DFT results

Formula & Symmetry & Theory & Result \\
\hline
RbCo2Se3 & Cmcm & DFT-r2SCAN & √⟨u_a²⟩ of Se at 298 K 0.151 Å; r.m.s. amplitude of vibration of selenium parallel to the b axis at 298 K 0.178 Å; root mean square atomic displacement (Se, ∥ c, 298 K) 0.129 Å \\
kappa-phase Zr$_9$Mo$_4$O$_3$ & - & DFT-r2SCAN & root mean square atomic displacement (Zr, ∥ c, 298 K) 0.066 Å; root mean square atomic displacement (Zr, ⊥ c, 298 K) 0.067 Å; root mean square atomic displacement (Mo, ∥ c, 298 K) 0.064 Å; root mean square atomic displacement (Mo, ⊥ c, 298 K) 0.062 Å; root mean square atomic displacement (O, ∥ c, 298 K) 0.069 Å; root mean square atomic displacement (O, ⊥ c, 298 K) 0.073 Å \\
SrPdO$_3$ & #63 & DFT-r2SCAN & √⟨u_a²⟩ of Sr at 298 K 0.064 Å; r.m.s. amplitude of vibration of strontium parallel to the b axis at 298 K 0.076 Å; root mean square atomic displacement (Sr, ∥ c, 298 K) 0.072 Å; √⟨u_a²⟩ of Pd at 298 K 0.050 Å; r.m.s. amplitude of vibration of palladium parallel to the b axis at 298 K 0.056 Å; root mean square atomic displacement (Pd, ∥ c, 298 K) 0.053 Å \\
Sn(PO$_4$)F & #62 & DFT-r2SCAN & √⟨u_a²⟩ of Sn at 298 K 0.066 Å; r.m.s. amplitude of vibration of tin parallel to the b axis at 298 K 0.064 Å; root mean square atomic displacement (Sn, ∥ c, 298 K) 0.080 Å; √⟨u_a²⟩ of P at 298 K 0.083 Å; r.m.s. amplitude of vibration of phosphorus parallel to the b axis at 298 K 0.064 Å; root mean square atomic displacement (P, ∥ c, 298 K) 0.072 Å \\
Ga2Te5 & C2/m & r2SCAN+rVV10 & √⟨u_a²⟩ of Ga at 298 K 0.132 Å; r.m.s. amplitude of vibration of gallium parallel to the b axis at 298 K 0.120 Å; root mean square atomic displacement (Ga, ∥ c, 298 K) 0.142 Å; √⟨u_a²⟩ of Te at 298 K 0.135 Å; r.m.s. amplitude of vibration of tellurium parallel to the b axis at 298 K 0.120 Å; root mean square atomic displacement (Te, ∥ c, 298 K) 0.136 Å \\
CuGeO3 & C2/m & r2SCAN+rVV10 & √⟨u_a²⟩ of O at 298 K 0.098 Å; r.m.s. amplitude of vibration of oxygen parallel to the b axis at 298 K 0.071 Å; root mean square atomic displacement (O, ∥ c, 298 K) 0.095 Å \\
K$_3$Rh(C$_2$O$_4$)$_2$Cl$_2$·4H$_2$O & #12 & DFT-r2SCAN & √⟨u_a²⟩ of O at 298 K 0.176 Å; r.m.s. amplitude of vibration of oxygen parallel to the b axis at 298 K 0.155 Å; root mean square atomic displacement (O, ∥ c, 298 K) 0.177 Å; √⟨u_a²⟩ of Cl at 298 K 0.139 Å; r.m.s. amplitude of vibration of chlorine parallel to the b axis at 298 K 0.147 Å; root mean square atomic displacement (Cl, ∥ c, 298 K) 0.137 Å \\
Na$_3$CoO$_3$ & #2 & r2SCAN+U & √⟨u_a²⟩ of O at 298 K 0.104 Å; r.m.s. amplitude of vibration of oxygen parallel to the b axis at 298 K 0.105 Å; root mean square atomic displacement (O, ∥ c, 298 K) 0.100 Å \\
LuAu2 & I4/mmm & DFT-r2SCAN & root mean square atomic displacement (Lu, ∥ c, 298 K) 0.075 Å; root mean square atomic displacement (Lu, ⊥ c, 298 K) 0.076 Å; root mean square atomic displacement (Au, ∥ c, 298 K) 0.078 Å; root mean square atomic displacement (Au, ⊥ c, 298 K) 0.096 Å \\
CaFe2O4-type magnesium aluminate & - & DFT-r2SCAN & √⟨u_a²⟩ of O at 298 K 0.065 Å; r.m.s. amplitude of vibration of oxygen parallel to the b axis at 298 K 0.059 Å; root mean square atomic displacement (O, ∥ c, 298 K) 0.061 Å \\
Ba2TaVO6 & I4/mmm & r2SCAN+U & root mean square atomic displacement (Ba, ∥ c, 298 K) 0.071 Å; root mean square atomic displacement (Ba, ⊥ c, 298 K) 0.071 Å; root mean square atomic displacement (Ta, ∥ c, 298 K) 0.051 Å; root mean square atomic displacement (Ta, ⊥ c, 298 K) 0.051 Å; root mean square atomic displacement (V, ∥ c, 298 K) 0.056 Å; root mean square atomic displacement (V, ⊥ c, 298 K) 0.057 Å \\
CoMnCrO$_4$ & #91 & r2SCAN+U & root mean square atomic displacement (Co, ∥ c, 298 K) 0.055 Å; root mean square atomic displacement (Co, ⊥ c, 298 K) 0.055 Å; root mean square atomic displacement (Mn, ∥ c, 298 K) 0.072 Å; root mean square atomic displacement (Mn, ⊥ c, 298 K) 0.071 Å; root mean square atomic displacement (Cr, ∥ c, 298 K) 0.059 Å; root mean square atomic displacement (Cr, ⊥ c, 298 K) 0.059 Å \\
yttrium dicarbide (YC$_2$) & #12 & DFT-r2SCAN & √⟨u_a²⟩ of Y at 298 K 0.066 Å; r.m.s. amplitude of vibration of yttrium parallel to the b axis at 298 K 0.074 Å; root mean square atomic displacement (Y, ∥ c, 298 K) 0.069 Å; √⟨u_a²⟩ of C at 298 K 0.078 Å; r.m.s. amplitude of vibration of carbon parallel to the b axis at 298 K 0.090 Å; root mean square atomic displacement (C, ∥ c, 298 K) 0.073 Å \\
NiScGaO$_4$ & #74 & r2SCAN+U & √⟨u_a²⟩ of Ni at 298 K 0.063 Å; r.m.s. amplitude of vibration of nickel parallel to the b axis at 298 K 0.068 Å; root mean square atomic displacement (Ni, ∥ c, 298 K) 0.064 Å; √⟨u_a²⟩ of Sc at 298 K 0.068 Å; r.m.s. amplitude of vibration of scandium parallel to the b axis at 298 K 0.057 Å; root mean square atomic displacement (Sc, ∥ c, 298 K) 0.068 Å \\
K$_3$Tl$_5$Br$_8$ & #166 & r2SCAN+rVV10 & root mean square atomic displacement (K, ∥ c, 298 K) 0.183 Å; root mean square atomic displacement (K, ⊥ c, 298 K) 0.177 Å; root mean square atomic displacement (Tl, ∥ c, 298 K) 0.185 Å; root mean square atomic displacement (Tl, ⊥ c, 298 K) 0.191 Å; root mean square atomic displacement (Br, ∥ c, 298 K) 0.187 Å; root mean square atomic displacement (Br, ⊥ c, 298 K) 0.188 Å \\
CrHfTaO$_6$ & #102 & r2SCAN+U & root mean square atomic displacement (Cr, ∥ c, 298 K) 0.051 Å; root mean square atomic displacement (Cr, ⊥ c, 298 K) 0.056 Å; root mean square atomic displacement (Hf, ∥ c, 298 K) 0.054 Å; root mean square atomic displacement (Hf, ⊥ c, 298 K) 0.065 Å; root mean square atomic displacement (Ta, ∥ c, 298 K) 0.052 Å; root mean square atomic displacement (Ta, ⊥ c, 298 K) 0.059 Å \\
MgZnS$_2$ & #156 & DFT-r2SCAN & root mean square atomic displacement (Mg, ∥ c, 298 K) 0.111 Å; root mean square atomic displacement (Mg, ⊥ c, 298 K) 0.108 Å; root mean square atomic displacement (Zn, ∥ c, 298 K) 0.108 Å; root mean square atomic displacement (Zn, ⊥ c, 298 K) 0.109 Å; root mean square atomic displacement (S, ∥ c, 298 K) 0.098 Å; root mean square atomic displacement (S, ⊥ c, 298 K) 0.099 Å \\
orthorhombic BaCu$_2$Se$_2$ & - & DFT-r2SCAN & √⟨u_a²⟩ of Se at 298 K 0.100 Å; r.m.s. amplitude of vibration of selenium parallel to the b axis at 298 K 0.092 Å; root mean square atomic displacement (Se, ∥ c, 298 K) 0.089 Å \\
YGaSi & #74 & DFT-r2SCAN & √⟨u_a²⟩ of Si at 298 K 0.081 Å; r.m.s. amplitude of vibration of silicon parallel to the b axis at 298 K 0.093 Å; root mean square atomic displacement (Si, ∥ c, 298 K) 0.072 Å \\
LaAsO$_3$ & #14 & DFT-r2SCAN & √⟨u_a²⟩ of La at 298 K 0.085 Å; r.m.s. amplitude of vibration of lanthanum parallel to the b axis at 298 K 0.069 Å; root mean square atomic displacement (La, ∥ c, 298 K) 0.078 Å; √⟨u_a²⟩ of As at 298 K 0.078 Å; r.m.s. amplitude of vibration of arsenic parallel to the b axis at 298 K 0.072 Å; root mean square atomic displacement (As, ∥ c, 298 K) 0.076 Å \\
beta-mercury tetraborate & - & DFT-r2SCAN & √⟨u_a²⟩ of Hg at 298 K 0.088 Å; r.m.s. amplitude of vibration of mercury parallel to the b axis at 298 K 0.093 Å; root mean square atomic displacement (Hg, ∥ c, 298 K) 0.085 Å; √⟨u_a²⟩ of B at 298 K 0.060 Å; r.m.s. amplitude of vibration of boron parallel to the b axis at 298 K 0.062 Å; root mean square atomic displacement (B, ∥ c, 298 K) 0.060 Å \\
rubidium vanadyl phosphate (RbVO(PO$_4$)) & #19 & r2SCAN+U & √⟨u_a²⟩ of P at 298 K 0.089 Å; r.m.s. amplitude of vibration of phosphorus parallel to the b axis at 298 K 0.096 Å; root mean square atomic displacement (P, ∥ c, 298 K) 0.093 Å; √⟨u_a²⟩ of O at 298 K 0.127 Å; r.m.s. amplitude of vibration of oxygen parallel to the b axis at 298 K 0.126 Å; root mean square atomic displacement (O, ∥ c, 298 K) 0.121 Å \\
magnesium metaborate (MgB$_2$O$_4$) & #60 & DFT-r2SCAN & √⟨u_a²⟩ of Mg at 298 K 0.118 Å; r.m.s. amplitude of vibration of magnesium parallel to the b axis at 298 K 0.100 Å; root mean square atomic displacement (Mg, ∥ c, 298 K) 0.089 Å; √⟨u_a²⟩ of B at 298 K 0.087 Å; r.m.s. amplitude of vibration of boron parallel to the b axis at 298 K 0.076 Å; root mean square atomic displacement (B, ∥ c, 298 K) 0.096 Å \\
Eu(OH)I & C2/m & DFT-r2SCAN & √⟨u_a²⟩ of H at 298 K 0.150 Å; r.m.s. amplitude of vibration of hydrogen parallel to the b axis at 298 K 0.227 Å; root mean square atomic displacement (H, ∥ c, 298 K) 0.253 Å; √⟨u_a²⟩ of I at 298 K 0.132 Å; r.m.s. amplitude of vibration of iodine parallel to the b axis at 298 K 0.152 Å; root mean square atomic displacement (I, ∥ c, 298 K) 0.152 Å \\
CoGeRuO$_6$ & #163 & r2SCAN+U & root mean square atomic displacement (Co, ∥ c, 298 K) 0.075 Å; root mean square atomic displacement (Co, ⊥ c, 298 K) 0.066 Å; root mean square atomic displacement (Ge, ∥ c, 298 K) 0.072 Å; root mean square atomic displacement (Ge, ⊥ c, 298 K) 0.059 Å; root mean square atomic displacement (Ru, ∥ c, 298 K) 0.065 Å; root mean square atomic displacement (Ru, ⊥ c, 298 K) 0.053 Å \\
RuP$_2$O$_7$ & #2 & DFT-r2SCAN & √⟨u_a²⟩ of Ru at 298 K 0.058 Å; r.m.s. amplitude of vibration of ruthenium parallel to the b axis at 298 K 0.061 Å; root mean square atomic displacement (Ru, ∥ c, 298 K) 0.062 Å; √⟨u_a²⟩ of P at 298 K 0.066 Å; r.m.s. amplitude of vibration of phosphorus parallel to the b axis at 298 K 0.071 Å; root mean square atomic displacement (P, ∥ c, 298 K) 0.071 Å \\
manganese(II) bromide (MnBr$_2$) & #164 & r2SCAN+U+rVV10 & root mean square atomic displacement (Mn, ∥ c, 298 K) 0.164 Å; root mean square atomic displacement (Mn, ⊥ c, 298 K) 0.118 Å; root mean square atomic displacement (Br, ∥ c, 298 K) 0.136 Å; root mean square atomic displacement (Br, ⊥ c, 298 K) 0.124 Å \\
HfCoGa & P-62m & DFT-r2SCAN & root mean square atomic displacement (Hf, ∥ c, 298 K) 0.061 Å; root mean square atomic displacement (Hf, ⊥ c, 298 K) 0.070 Å; root mean square atomic displacement (Co, ∥ c, 298 K) 0.074 Å; root mean square atomic displacement (Co, ⊥ c, 298 K) 0.066 Å; root mean square atomic displacement (Ga, ∥ c, 298 K) 0.080 Å; root mean square atomic displacement (Ga, ⊥ c, 298 K) 0.069 Å \\
Ba$_2$ScO$_3$F & #107 & DFT-r2SCAN & root mean square atomic displacement (F, ∥ c, 298 K) 0.094 Å; root mean square atomic displacement (F, ⊥ c, 298 K) 0.140 Å \\
melilite-type Ba$_2$FeGe$_2$O$_7$ & - & r2SCAN+U & root mean square atomic displacement (O, ∥ c, 298 K) 0.099 Å; root mean square atomic displacement (O, ⊥ c, 298 K) 0.117 Å \\
Hg$_2$SnSe$_4$ & #82 & r2SCAN+rVV10 & root mean square atomic displacement (Hg, ∥ c, 298 K) 0.174 Å; root mean square atomic displacement (Hg, ⊥ c, 298 K) 0.158 Å; root mean square atomic displacement (Sn, ∥ c, 298 K) 0.117 Å; root mean square atomic displacement (Sn, ⊥ c, 298 K) 0.113 Å; root mean square atomic displacement (Se, ∥ c, 298 K) 0.125 Å; root mean square atomic displacement (Se, ⊥ c, 298 K) 0.125 Å \\
RbInS$_2$ & #140 & r2SCAN+rVV10 & root mean square atomic displacement (Rb, ∥ c, 298 K) 0.116 Å; root mean square atomic displacement (Rb, ⊥ c, 298 K) 0.147 Å; root mean square atomic displacement (In, ∥ c, 298 K) 0.089 Å; root mean square atomic displacement (In, ⊥ c, 298 K) 0.134 Å; root mean square atomic displacement (S, ∥ c, 298 K) 0.106 Å; root mean square atomic displacement (S, ⊥ c, 298 K) 0.129 Å \\